Calculated properties

rev-vdW-DF2 gives (CH3)3CNH2(a) → (CH3)3CNH(a) + H(a) on the Mo(111) facet (remark: not checked against measurements) a reaction energy with each species adsorbed separately of -0.78 eV.

rev-vdW-DF2 gives the reaction CH2CO* → CHCO* + H* on Ru(10-15) (remark: not checked against measurements) a reaction energy with each species adsorbed separately of -0.35 eV.